Relaxed structures from a DFT study of these cases:
- a Si dangling bond (backed by three C) with added NH2 near the interface of nitrided SiO2 on the polar faces of 4H-SiC
- a Si dangling bond (backed by three C) near the interface of nitrided SiO2 on the polar faces of 4H-SiC

They can include metastable forms and reference structures, such as a clean host or a free molecule. Learned potentials proposed many of the starting structures, and made any amorphous part.

A periodic cell (C83H4N14O62Si122, charge +1, net moment 1 μB), relaxed in r2SCAN:
285
Lattice="11.0972 0 0 -0.4268 11.089 0 -0.4669 -0.38 26.8402" pbc="T T T"
C 7.974 0.698 0.541
C 2.015 2.055 0.711
C 3.273 7.283 0.688
C 0.198 7.943 0.68
C 10.118 2.935 0.793
C 6.33 6.51 0.75
N 4.994 1.373 0.922
C 1.204 5.053 0.862
N 8.364 8.782 0.886
N 5.394 9.563 0.865
N 2.439 10.247 0.941
N 10.532 10.967 0.896
N 7.083 3.603 0.97
N 4.181 4.28 0.972
N 9.238 5.82 1.006
Si 7.093 10.005 1.246
Si 9.717 1.132 1.3
Si 6.67 1.897 1.344
Si 5.017 7.851 1.272
Si 1.983 8.55 1.326
Si 10.035 9.286 1.288
Si 1.565 0.322 1.353
Si 3.745 2.583 1.355
Si 0.752 3.326 1.418
Si 8.765 4.13 1.423
Si 5.83 4.772 1.429
Si 2.933 5.509 1.421
Si 8.039 7.073 1.398
Si 4.128 10.755 1.354
Si -0.169 6.244 1.46
C 1.567 0.374 3.247
C 9.673 1.129 3.21
C 6.699 1.852 3.24
C 4.982 7.768 3.193
C 1.982 8.492 3.226
C 10.115 9.234 3.207
C 7.117 10.024 3.182
C 4.131 10.729 3.247
C 3.701 2.587 3.256
C 0.734 3.329 3.289
C 8.82 4.083 3.295
C 5.844 4.824 3.3
C 2.871 5.559 3.292
C -0.131 6.283 3.314
C 7.968 7.053 3.276
Si 8.825 10.484 3.839
Si 6.265 0.137 3.873
Si 3.275 0.866 3.886
Si 0.287 1.601 3.879
Si 8.395 2.349 3.883
Si 5.414 3.086 3.893
Si 2.441 3.825 3.907
Si 10.535 4.557 3.916
Si 7.545 5.324 3.916
Si 4.571 6.059 3.899
Si 1.579 6.782 3.903
Si 9.678 7.535 3.9
Si 6.687 8.295 3.854
Si 3.699 9.004 3.859
Si 0.709 9.737 3.868
C 8.825 10.475 5.75
C 6.265 0.133 5.778
C 3.279 0.868 5.785
C 0.289 1.602 5.774
C 8.401 2.346 5.78
C 5.421 3.089 5.786
C 2.437 3.829 5.794
C 10.538 4.564 5.799
C 7.546 5.32 5.8
C 4.569 6.059 5.79
C 1.576 6.786 5.796
C 9.677 7.532 5.79
C 6.683 8.278 5.767
C 3.7 8.999 5.77
C 0.716 9.731 5.77
Si 1.571 0.365 6.394
Si 9.68 1.104 6.388
Si 6.697 1.854 6.411
Si 3.718 2.595 6.407
Si 0.726 3.329 6.403
Si 8.824 4.078 6.403
Si 5.842 4.818 6.417
Si 2.866 5.557 6.411
Si -0.138 6.298 6.407
Si 7.968 7.044 6.413
Si 4.985 7.778 6.413
Si 1.998 8.507 6.418
Si 10.107 9.252 6.407
Si 7.119 9.992 6.401
Si 4.132 10.723 6.408
C 1.572 0.362 8.278
C 9.677 1.101 8.27
C 6.693 1.86 8.304
C 3.721 2.601 8.289
C 0.724 3.334 8.286
C 8.815 4.087 8.278
C 5.836 4.819 8.308
C 2.866 5.56 8.293
C -0.146 6.306 8.287
C 7.968 7.043 8.309
C 4.98 7.775 8.308
C 1.993 8.509 8.319
C 10.107 9.258 8.303
C 7.115 9.992 8.298
C 4.127 10.725 8.308
Si -0.127 -0.11 8.935
Si 7.976 0.624 8.934
Si 4.987 1.362 8.94
Si 2.025 2.075 8.889
Si 10.083 2.833 8.866
Si 7.121 3.589 8.937
Si 4.135 4.323 8.95
Si 1.154 5.091 8.891
Si 9.256 5.802 8.936
Si 6.263 6.542 8.947
Si 8.402 8.767 8.942
Si 5.41 9.491 8.947
Si 3.277 7.275 8.957
Si 0.281 8.018 8.953
Si 2.42 10.231 8.956
C 10.072 2.836 10.715
C -0.122 -0.098 10.842
C 7.975 0.633 10.83
C 4.979 1.366 10.835
C 2.033 2.067 10.752
C 7.125 3.597 10.831
C 1.151 5.107 10.752
C 9.256 5.803 10.839
C 6.262 6.545 10.843
C 8.401 8.778 10.835
C 5.401 9.484 10.846
C 4.135 4.329 10.859
C 3.265 7.27 10.863
C 0.265 8.017 10.862
C 2.41 10.229 10.867
Si 0.715 3.337 11.158
Si 9.693 1.146 11.444
Si 8.85 4.066 11.445
Si 1.574 0.396 11.513
Si 6.685 1.875 11.45
Si 3.69 2.602 11.473
Si 5.851 4.824 11.491
Si 2.828 5.542 11.498
Si -0.137 6.278 11.5
Si 7.972 7.052 11.457
Si 4.969 7.752 11.5
Si 1.968 8.497 11.495
Si 10.102 9.282 11.487
Si 7.105 10.001 11.464
Si 4.126 10.728 11.471
C 0.723 3.325 12.882
C 9.713 1.171 13.34
C 6.672 1.884 13.316
C 7.977 7.067 13.325
C 7.098 10.005 13.344
C 3.677 2.611 13.378
C 8.89 4.049 13.355
C 5.894 4.832 13.404
C 2.811 5.502 13.431
C 4.948 7.721 13.413
C 1.952 8.486 13.378
C 10.099 9.312 13.396
C 4.125 10.713 13.36
C 1.58 0.415 13.5
C -0.141 6.252 13.452
Si 0.344 1.839 13.911
Si 8.393 2.362 13.936
Si 2.198 3.737 13.903
Si -0.388 4.382 13.914
Si 7.653 5.333 13.947
Si 3.666 8.985 13.931
Si 6.244 0.158 13.962
Si 3.321 0.89 14.022
Si 5.41 3.13 14.006
Si 9.659 7.585 13.975
Si 6.659 8.266 14.006
Si 8.786 10.556 13.954
Si 4.536 5.963 14.069
Si 1.554 6.734 14.098
Si 0.703 9.745 14.086
C 0.72 3.298 15.205
O 3.627 0.97 15.644
O 8.382 2.198 15.574
O 7.99 5.403 15.551
O 3.479 8.94 15.559
O 8.537 10.742 15.59
N 6.29 0.422 15.701
O 4.51 5.67 15.705
N 9.498 7.768 15.689
N 6.523 8.209 15.703
N 5.363 3.108 15.762
N 0.727 9.431 15.831
N 1.634 6.8 15.872
H 5.608 8.3 16.122
Si 7.911 0.766 16.209
Si 5.045 1.472 16.311
H 0.704 3.272 16.294
Si 2.124 8.442 16.312
H 7.233 8.606 16.297
Si 8.997 6.295 16.448
Si 4.996 4.5 16.748
O 10.381 5.438 16.703
Si -0.625 8.769 16.718
Si 0.623 6.253 17.196
O 6.117 5.181 17.711
O 0.043 7.685 17.736
O 7.908 0.868 17.787
O 3.906 3.932 17.846
O 8.259 6.731 17.788
O 2.602 8.433 17.832
O 9.729 9.67 17.838
O 4.899 1.52 17.925
Si 6.885 6.338 18.535
O 1.17 5.652 18.618
O 5.987 7.684 18.692
O 0.298 0.617 18.808
Si 3.989 2.593 18.773
O 2.51 1.985 18.982
Si 10.008 10.459 19.224
Si 7.621 0.39 19.298
O 6.036 10.335 19.339
Si 2.478 8.848 19.379
O 2.096 10.418 19.405
Si 1.723 0.729 19.579
O 9.011 -0.226 19.803
Si 5.55 8.829 19.759
O 7.426 5.796 19.95
Si 0.685 6.369 20.037
O 3.96 8.752 20.002
O 10.143 6.211 20.122
O 1.438 7.828 20.101
O 7.406 1.74 20.152
O 4.626 2.817 20.229
O -0.382 9.79 20.559
Si 8.803 5.52 20.762
O 8.927 3.893 20.885
O 1.391 0.857 21.173
O 6.238 8.43 21.157
Si 7.917 2.71 21.359
O 1.194 5.639 21.395
Si 5.125 2.616 21.751
Si 0.198 10.657 21.83
O 6.545 3.38 21.926
O 5.427 1.068 22.151
O 8.569 6.154 22.222
O 7.576 10.428 22.162
O 8.654 1.831 22.508
Si 6.598 9.201 22.516
O 10.514 0.016 22.779
O 3.978 3.116 22.76
O 1.258 9.893 22.793
Si 8.962 0.319 23.004
Si 1.291 5.774 22.998
O 5.291 9.801 23.249
O 2.347 6.914 23.441
Si 5.265 0.232 23.528
Si 7.722 6.615 23.496
O 7.331 8.17 23.475
O 1.823 4.367 23.561
O 6.388 5.71 23.662
O -0.102 6.126 23.73
O 3.705 0.222 23.867
Si 3.179 3.657 24.044
Si 2.025 10.35 24.152
O 8.613 0.004 24.573
O 4.582 7.316 24.712
O 6.125 0.861 24.773
O 4.194 4.677 24.788
Si 5.291 5.858 24.827
O 8.627 6.527 24.814
Si 2.984 7.521 24.787
O 2.561 9.054 24.934
O 1.493 0.123 25.122
O 2.644 2.527 25.074
Si 10.119 6.045 25.086
O -0.065 2.152 25.203
O 8.255 2.365 25.346
Si 7.587 0.861 25.503
O 9.976 4.464 25.46
Si 1.413 1.645 25.671
Si 9.723 2.905 25.81
O 2.511 6.696 26.117
O -0.294 7.141 26.116
O 6.13 5.855 26.206
H 0.782 4.679 26.611

A periodic cell (C83H4N14O62Si122, charge +2), relaxed in r2SCAN:
285
Lattice="11.0972 0 0 -0.4268 11.089 0 -0.4669 -0.38 26.8402" pbc="T T T"
C 7.986 0.702 0.551
C 2.026 2.058 0.714
C 3.288 7.288 0.689
C 0.212 7.95 0.681
C 10.129 2.939 0.794
C 6.344 6.517 0.753
N 5.007 1.381 0.925
C 1.218 5.059 0.863
N 8.376 8.79 0.887
N 5.408 9.57 0.866
N 2.453 10.253 0.942
N 10.545 10.974 0.898
N 7.097 3.611 0.972
N 4.195 4.287 0.973
N 9.254 5.827 1.007
Si 7.106 10.011 1.246
Si 9.73 1.138 1.302
Si 6.683 1.906 1.345
Si 5.03 7.856 1.267
Si 1.997 8.554 1.321
Si 10.049 9.291 1.283
Si 1.578 0.327 1.353
Si 3.757 2.591 1.351
Si 0.764 3.333 1.417
Si 8.78 4.138 1.421
Si 5.844 4.78 1.428
Si 2.947 5.517 1.419
Si 8.052 7.079 1.394
Si 4.141 10.762 1.351
Si -0.154 6.252 1.458
C 1.58 0.383 3.249
C 9.687 1.139 3.213
C 6.712 1.863 3.242
C 4.997 7.778 3.195
C 1.997 8.502 3.227
C 10.13 9.243 3.206
C 7.132 10.033 3.185
C 4.145 10.739 3.248
C 3.715 2.597 3.257
C 0.748 3.339 3.291
C 8.835 4.092 3.297
C 5.859 4.833 3.302
C 2.886 5.568 3.294
C -0.115 6.292 3.316
C 7.984 7.062 3.277
Si 6.703 8.303 3.844
Si 3.714 9.011 3.848
Si 8.843 10.492 3.832
Si 6.28 0.147 3.865
Si 3.289 0.876 3.879
Si 0.303 1.61 3.876
Si 8.41 2.358 3.879
Si 5.428 3.094 3.887
Si 2.456 3.833 3.902
Si 10.551 4.565 3.913
Si 7.561 5.332 3.909
Si 4.587 6.068 3.892
Si 1.595 6.792 3.895
Si 9.695 7.544 3.892
Si 0.726 9.744 3.861
C 8.845 10.489 5.749
C 6.28 0.147 5.777
C 3.292 0.884 5.783
C 0.305 1.617 5.777
C 8.416 2.359 5.782
C 5.434 3.1 5.786
C 2.451 3.842 5.797
C 10.553 4.577 5.802
C 7.562 5.331 5.799
C 4.584 6.071 5.794
C 1.593 6.799 5.796
C 9.696 7.545 5.788
C 6.701 8.29 5.769
C 3.716 9.013 5.772
C 0.732 9.746 5.77
Si 1.585 0.381 6.385
Si 9.696 1.12 6.38
Si 6.711 1.87 6.402
Si 3.73 2.609 6.399
Si 0.739 3.344 6.399
Si 8.838 4.09 6.395
Si 5.857 4.827 6.399
Si 2.878 5.569 6.396
Si -0.122 6.311 6.397
Si 7.989 7.056 6.392
Si 5 7.793 6.389
Si 2.01 8.523 6.4
Si 10.124 9.267 6.394
Si 7.139 10.012 6.378
Si 4.143 10.744 6.386
C 1.589 0.378 8.278
C 9.698 1.119 8.271
C 6.71 1.876 8.307
C 3.736 2.617 8.291
C 0.742 3.35 8.294
C 8.832 4.098 8.281
C 5.851 4.824 8.305
C 2.881 5.57 8.294
C -0.124 6.32 8.288
C 7.996 7.055 8.302
C 5.001 7.792 8.325
C 2.007 8.527 8.318
C 10.128 9.272 8.301
C 7.143 10.013 8.287
C 4.138 10.749 8.299
Si -0.111 -0.091 8.924
Si 7.998 0.652 8.917
Si 5.001 1.387 8.931
Si 2.037 2.093 8.885
Si 10.1 2.851 8.863
Si 7.139 3.602 8.932
Si 4.147 4.335 8.941
Si 1.166 5.104 8.89
Si 9.282 5.809 8.919
Si 6.301 6.535 8.884
Si 3.268 7.286 8.906
Si 0.294 8.033 8.944
Si 8.425 8.786 8.915
Si 5.435 9.546 8.877
Si 2.43 10.253 8.942
C 10.091 2.853 10.722
C -0.106 -0.083 10.84
C 7.996 0.658 10.827
C 4.994 1.38 10.839
C 2.046 2.084 10.756
C 7.136 3.618 10.844
C 1.177 5.127 10.763
C 9.284 5.809 10.834
C 6.298 6.544 10.829
C 8.423 8.791 10.821
C 5.431 9.538 10.817
C 4.147 4.343 10.864
C 3.279 7.288 10.884
C 0.291 8.031 10.866
C 2.426 10.245 10.866
Si 5.009 7.793 11.04
Si 0.736 3.351 11.161
Si 9.719 1.163 11.437
Si 6.7 1.888 11.445
Si 8.869 4.074 11.446
Si 8.022 7.057 11.404
Si 7.15 10.031 11.417
Si 1.587 0.414 11.503
Si 3.703 2.612 11.47
Si 5.85 4.821 11.497
Si 2.852 5.54 11.511
Si -0.11 6.292 11.497
Si 1.981 8.531 11.503
Si 10.129 9.296 11.469
Si 4.125 10.752 11.463
C 0.731 3.348 12.889
C 9.726 1.184 13.342
C 6.685 1.891 13.32
C 8.008 7.046 13.283
C 7.113 10.031 13.321
C 3.687 2.626 13.387
C 8.898 4.059 13.377
C 5.883 4.845 13.424
C 1.964 8.502 13.392
C 10.103 9.319 13.381
C 4.135 10.722 13.353
C 1.585 0.43 13.501
C 2.82 5.526 13.453
C -0.129 6.269 13.462
Si 6.775 8.29 13.775
Si 6.246 0.18 13.949
Si 0.358 1.856 13.914
Si 8.406 2.361 13.947
Si 2.205 3.744 13.913
Si -0.373 4.397 13.926
Si 7.649 5.318 13.936
Si 8.822 10.573 13.949
Si 3.322 0.908 14.02
Si 5.42 3.118 14.024
Si 9.684 7.595 13.974
Si 3.605 9.067 14.032
Si 1.561 6.76 14.118
C 4.984 7.756 14.06
Si 0.687 9.772 14.093
Si 4.51 5.895 14.175
C 0.735 3.31 15.216
N 5.885 8.085 15.326
O 7.899 5.486 15.549
O 3.632 0.972 15.638
O 8.376 2.174 15.583
O 3.328 9.172 15.637
O 8.538 10.72 15.579
N 6.294 0.359 15.698
N 9.413 7.797 15.673
N 5.4 3.06 15.787
O 4.503 5.584 15.793
N 0.628 9.466 15.836
N 1.627 6.857 15.884
H 5.983 7.279 15.943
H 5.555 8.887 15.871
Si 7.918 0.738 16.22
Si 5.05 1.426 16.326
H 0.723 3.28 16.305
Si 8.969 6.318 16.448
Si 2.024 8.52 16.366
O 10.358 5.466 16.66
Si 10.377 8.799 16.722
Si 5.022 4.412 16.818
Si 0.597 6.281 17.194
O 6.138 5.146 17.744
O -0.016 7.706 17.711
O 7.89 0.834 17.792
O 8.22 6.738 17.782
O 4.895 1.45 17.936
O 3.928 3.86 17.893
O 2.523 8.473 17.872
O 9.64 9.664 17.865
O 1.142 5.671 18.604
Si 6.887 6.311 18.587
O 5.973 7.653 18.687
O 0.321 0.551 18.785
Si 3.994 2.515 18.814
O 2.504 1.947 19.005
Si 9.991 10.444 19.247
Si 7.611 0.378 19.319
O 6.044 10.3 19.344
Si 2.461 8.84 19.437
O 2.121 10.412 19.521
Si 1.706 0.705 19.62
O 9.017 -0.184 19.835
Si 5.547 8.8 19.775
O 7.437 5.784 19.987
O 3.959 8.701 20.003
O 7.379 1.737 20.147
O 10.136 6.187 20.127
Si 0.675 6.347 20.058
O 1.415 7.81 20.128
O 4.64 2.747 20.254
O -0.4 9.766 20.572
Si 8.816 5.49 20.799
O 8.93 3.864 20.89
O 1.314 0.866 21.192
O 6.233 8.396 21.167
Si 7.914 2.686 21.369
O 1.193 5.605 21.4
Si 5.136 2.584 21.785
O 6.55 3.366 21.94
Si 0.173 10.635 21.853
O 5.452 1.042 22.182
O 7.559 10.401 22.159
O 8.59 6.122 22.253
O 8.653 1.796 22.502
Si 6.59 9.172 22.53
O 10.491 -0.04 22.813
O 3.979 3.093 22.769
O 1.262 9.887 22.79
Si 8.943 0.285 23.015
Si 1.297 5.754 23.008
O 5.288 9.772 23.268
O 2.355 6.898 23.435
Si 7.732 6.593 23.52
O 7.339 8.146 23.479
Si 5.269 0.205 23.556
O 1.829 4.35 23.571
O 6.4 5.687 23.672
O -0.096 6.117 23.734
O 3.705 0.207 23.872
Si 3.186 3.642 24.055
Si 2.024 10.337 24.158
O 8.588 -0.024 24.58
O 4.59 7.303 24.699
O 6.118 0.842 24.802
O 4.202 4.662 24.792
Si 5.296 5.846 24.831
O 8.637 6.521 24.836
Si 2.991 7.506 24.783
O 2.56 9.037 24.931
O 1.494 0.11 25.128
O 2.654 2.511 25.083
Si 10.131 6.039 25.097
O -0.058 2.141 25.203
O 8.266 2.349 25.344
Si 7.587 0.852 25.517
O 9.987 4.456 25.462
Si 1.418 1.635 25.674
Si 9.732 2.898 25.809
O 2.526 6.685 26.117
O -0.277 7.136 26.118
O 6.136 5.854 26.208
H 0.797 4.684 26.613

A periodic cell (C83H4N14O62Si122, charge +2), relaxed in r2SCAN:
285
Lattice="11.0972 0 0 -0.4268 11.089 0 -0.4669 -0.38 26.8402" pbc="T T T"
C 7.988 0.697 0.531
C 2.029 2.055 0.701
C 6.345 6.511 0.741
C 3.288 7.285 0.679
C 0.211 7.944 0.673
C 10.132 2.936 0.784
N 5.007 1.375 0.914
C 1.218 5.053 0.854
N 8.377 8.783 0.878
N 5.407 9.564 0.856
N 2.451 10.247 0.932
N 10.545 10.967 0.889
N 7.098 3.605 0.963
N 4.195 4.281 0.965
N 9.253 5.82 0.999
Si 7.106 10.005 1.233
Si 1.578 0.322 1.342
Si 9.73 1.133 1.29
Si 6.684 1.899 1.332
Si 3.758 2.585 1.343
Si 5.03 7.849 1.258
Si 1.995 8.548 1.313
Si 10.049 9.285 1.277
Si 4.14 10.756 1.341
Si 0.766 3.327 1.409
Si 8.78 4.132 1.413
Si 5.845 4.774 1.419
Si 2.946 5.512 1.409
Si -0.155 6.245 1.449
Si 8.052 7.072 1.387
C 1.579 0.377 3.24
C 9.686 1.132 3.204
C 6.711 1.855 3.232
C 3.713 2.589 3.249
C 4.995 7.769 3.184
C 1.993 8.495 3.219
C 10.127 9.237 3.202
C 7.131 10.026 3.173
C 4.143 10.732 3.236
C 0.747 3.331 3.284
C 8.834 4.085 3.289
C 5.857 4.825 3.294
C 2.883 5.56 3.285
C -0.118 6.283 3.308
C 7.983 7.053 3.27
Si 6.701 8.295 3.836
Si 3.712 9.003 3.838
Si 8.839 10.486 3.825
Si 6.278 0.137 3.853
Si 3.287 0.868 3.871
Si 0.301 1.603 3.868
Si 8.409 2.351 3.87
Si 5.425 3.086 3.88
Si 2.454 3.826 3.896
Si 10.549 4.558 3.906
Si 7.56 5.324 3.903
Si 4.583 6.06 3.885
Si 1.592 6.784 3.887
Si 9.694 7.535 3.887
Si 0.724 9.739 3.854
C 8.838 10.483 5.746
C 6.277 0.136 5.763
C 3.29 0.873 5.778
C 0.301 1.608 5.774
C 8.413 2.35 5.775
C 5.427 3.09 5.781
C 2.446 3.832 5.793
C 10.551 4.566 5.799
C 7.561 5.319 5.796
C 4.576 6.061 5.785
C 1.588 6.789 5.789
C 9.693 7.533 5.786
C 6.696 8.281 5.754
C 3.713 9.002 5.755
C 0.729 9.74 5.765
Si 1.584 0.375 6.382
Si 9.691 1.115 6.377
Si 6.706 1.856 6.385
Si 3.722 2.596 6.395
Si 0.736 3.333 6.393
Si 8.837 4.078 6.39
Si 5.85 4.822 6.392
Si 2.87 5.561 6.398
Si -0.122 6.3 6.393
Si 7.979 7.05 6.388
Si 4.994 7.783 6.387
Si 2.011 8.514 6.389
Si 10.118 9.259 6.382
Si 7.129 9.998 6.376
Si 4.143 10.726 6.379
C 1.587 0.377 8.288
C 9.694 1.117 8.281
C 6.705 1.861 8.286
C 3.721 2.601 8.299
C 0.736 3.337 8.298
C 8.834 4.082 8.289
C 5.845 4.823 8.291
C 2.866 5.559 8.301
C -0.125 6.303 8.296
C 7.978 7.049 8.292
C 4.991 7.778 8.292
C 2.009 8.514 8.299
C 10.118 9.264 8.287
C 7.128 9.998 8.283
C 4.143 10.725 8.287
Si -0.117 -0.106 8.908
Si 7.985 0.631 8.905
Si 5 1.36 8.903
Si 2.019 2.094 8.902
Si 10.115 2.844 8.879
Si 7.121 3.591 8.894
Si 4.145 4.329 8.921
Si 1.159 5.074 8.901
Si 9.259 5.815 8.897
Si 6.269 6.549 8.912
Si 3.288 7.282 8.925
Si 0.295 8.033 8.908
Si 8.41 8.776 8.908
Si 5.422 9.496 8.915
Si 2.438 10.235 8.917
C -0.109 -0.095 10.824
C 7.989 0.639 10.816
C 5 1.358 10.805
C 2.024 2.088 10.823
C 10.118 2.851 10.785
C 7.115 3.597 10.798
C 4.145 4.331 10.84
C 1.153 5.074 10.824
C 9.258 5.818 10.812
C 6.269 6.55 10.82
C 3.276 7.272 10.845
C 0.283 8.043 10.829
C 8.411 8.787 10.813
C 5.416 9.485 10.825
C 2.437 10.224 10.835
Si 0.741 3.325 11.318
Si 9.702 1.131 11.41
Si 6.699 1.871 11.415
Si 3.739 2.594 11.419
Si 8.819 4.078 11.352
Si -0.133 6.326 11.402
Si 7.97 7.069 11.418
Si 10.105 9.29 11.45
Si 7.116 10.002 11.434
Si 4.149 10.723 11.435
Si 1.601 0.359 11.459
Si 5.857 4.836 11.453
Si 2.86 5.552 11.466
Si 4.984 7.759 11.469
Si 1.991 8.5 11.458
C 0.658 3.413 13.241
C 9.713 1.165 13.329
C 6.696 1.89 13.29
C 3.742 2.587 13.311
C 8.798 4.082 13.288
C 7.963 7.093 13.294
C 1.966 8.478 13.348
C 7.101 10.013 13.324
C 4.144 10.715 13.332
C 1.623 0.36 13.425
C 5.881 4.848 13.38
C 2.838 5.523 13.421
C -0.156 6.364 13.393
C 4.954 7.735 13.393
C 10.096 9.338 13.37
Si 10.468 4.65 13.566
Si 6.259 0.165 13.941
Si 0.345 1.608 13.864
Si 8.396 2.364 13.915
Si 2.445 3.763 13.858
Si 7.597 5.384 13.917
Si 9.617 7.646 13.946
Si 3.68 8.993 13.908
Si 8.773 10.545 13.942
Si 3.353 0.875 13.989
Si 5.456 3.136 13.983
Si 6.654 8.287 13.988
Si 4.565 5.995 14.065
Si 1.576 6.752 14.077
Si 0.711 9.707 14.054
C 1.059 3.005 14.875
O 8.413 2.215 15.548
O 8.012 5.39 15.501
O 3.484 8.958 15.534
O 3.64 0.981 15.606
H 0.46 3.558 15.603
O 8.547 10.757 15.573
N 6.307 0.441 15.677
N 5.369 3.118 15.731
O 4.52 5.677 15.691
N 9.497 7.762 15.657
N 6.528 8.2 15.682
N 1.655 6.801 15.837
N 0.726 9.418 15.797
H 5.618 8.293 16.111
Si 7.923 0.781 16.201
Si 5.056 1.48 16.292
Si 2.135 8.451 16.289
H 7.243 8.572 16.288
Si 9.035 6.264 16.4
O 10.451 5.395 16.551
Si 5.016 4.506 16.739
Si -0.627 8.759 16.698
Si 0.649 6.238 17.164
O 6.151 5.18 17.679
O 0.021 7.644 17.691
O 7.922 0.895 17.77
O 3.924 3.933 17.825
O 8.333 6.65 17.764
O 2.583 8.434 17.806
O 9.739 9.655 17.82
O 4.915 1.529 17.899
Si 6.937 6.321 18.518
O 1.171 5.633 18.584
O 6.073 7.689 18.646
O 0.351 0.579 18.757
Si 4.008 2.595 18.767
O 2.534 1.975 18.957
Si 10.039 10.452 19.207
Si 7.645 0.398 19.288
O 6.072 10.33 19.301
Si 2.509 8.836 19.366
O 2.151 10.409 19.411
Si 1.757 0.713 19.565
Si 5.6 8.818 19.724
O 9.047 -0.203 19.77
O 7.454 5.782 19.934
O 4.007 8.707 19.934
Si 0.703 6.351 20.027
O 7.42 1.743 20.138
O 10.163 6.195 20.101
O 1.459 7.81 20.062
O 4.649 2.823 20.213
O -0.357 9.781 20.537
Si 8.828 5.507 20.762
O 8.951 3.883 20.874
O 1.397 0.855 21.146
O 6.273 8.425 21.125
Si 7.934 2.707 21.355
O 1.217 5.632 21.382
Si 5.142 2.62 21.745
Si 0.214 10.652 21.817
O 6.563 3.386 21.91
O 5.445 1.072 22.133
O 7.598 10.424 22.131
O 8.588 6.149 22.21
O 8.666 1.824 22.498
Si 6.619 9.198 22.491
O 3.989 3.119 22.741
O 10.527 0.012 22.757
O 1.278 9.893 22.773
Si 8.976 0.311 22.991
Si 1.308 5.769 22.992
O 5.306 9.798 23.208
O 2.363 6.912 23.427
Si 5.282 0.227 23.508
O 1.838 4.362 23.549
Si 7.739 6.613 23.487
O 7.35 8.168 23.451
O 6.405 5.709 23.65
O -0.089 6.122 23.715
O 3.722 0.219 23.844
Si 3.195 3.655 24.035
Si 2.043 10.348 24.14
O 8.624 -0.009 24.556
O 4.599 7.314 24.697
O 6.143 0.849 24.755
O 4.211 4.674 24.774
Si 5.307 5.857 24.817
O 8.644 6.529 24.802
Si 3 7.517 24.776
O 2.578 9.052 24.918
O 1.51 0.122 25.105
O 2.662 2.523 25.063
Si 10.135 6.044 25.077
O -0.05 2.15 25.192
O 8.273 2.355 25.332
O 9.988 4.462 25.448
Si 7.603 0.853 25.49
Si 1.429 1.644 25.659
Si 9.738 2.903 25.799
O 2.526 6.695 26.106
O -0.28 7.137 26.107
O 6.145 5.852 26.196
H 0.794 4.678 26.604
